DFT results

PBE gives CuBaN [C2/c, monoclinic] a density of 5.65 g/cm³, an energy above competing phases of -29 meV/atom, a cohesive energy of 3.93 eV/atom and a states at Fermi level of 0.03 per eV per atom.

HSE06 gives cesium hexafluoroantimonate [P6_3/mmc, hexagonal] a net moment of 0.0 μB per atom.

r²SCAN predicts that Na2CsSb [Fm-3m, cubic] has a net moment of 0.0 μB per atom.

PBE gives rubidium chlorate [P2_13, cubic] a calculated least direct gap of 5.55 eV.

r2SCAN+rVV10 gives PbFrI3 [Cmcm, orthorhombic] (temperature: 200) a lattice thermal conductivity in its best direction at 200 K by the Boltzmann equation in r2SCAN of 0.95 W/(m K), a mean lattice thermal conductivity with one isotope of each element at 200 K by the Boltzmann equation in r2SCAN of 0.68 W/(m K), a share of the heat-carrying phonons' scattering that is by four-phonon collisions at 200 K by the Boltzmann equation in r2SCAN of 13 %, a free path beyond which half of the heat is carried at 200 K by the Boltzmann equation in r2SCAN of 6.0 nm, a lattice thermal conductivity along a at 200 K by the Boltzmann equation in r2SCAN of 0.68 W/(m K) and a lattice thermal conductivity along b at 200 K by the Boltzmann equation in r2SCAN of 0.42 W/(m K).

r²SCAN predicts that Sr2MnInO5 [Ima2] has a largest altermagnetic splitting of 0.12 eV, a mean altermagnetic splitting of 0.009 eV and a lead of the best altermagnetic order over the best other of 5.5 meV per magnetic atom.

LDA predicts that CuOs2NbTi4 [P4/mmm, tetragonal] has an energy of formation of -0.4 eV per atom.

In experiments on LiFeO2 (cubic, Fm-3m), the formation enthalpy is -769 kJ/mol (298 K). r2SCAN+U gives lithium iron(III) oxide [Pmc2_1, orthorhombic] an energy of formation of -1.9 eV per atom.

PBE gives CdCs2Te2 [Cmc2_1, orthorhombic] a density of 4.52 g/cm³, an energy above competing phases of 33 meV/atom and a cohesive energy of 2.25 eV/atom.

r2SCAN+rVV10 predicts that InBiSe3 [Pnma, orthorhombic] has a density of 6.81 g/cm³, an energy above competing phases of -3 meV/atom and a cohesive energy of 3.22 eV/atom.

r2SCAN+U predicts that Co2CsO4 [I-4, tetragonal] has a volume of 19 Å³ per atom.

PBE predicts that Hf3CeN5 [Cmcm, orthorhombic] has a density of 10.71 g/cm³, a cohesive energy of 7.20 eV/atom and a states at Fermi level of 0.50 per eV per atom.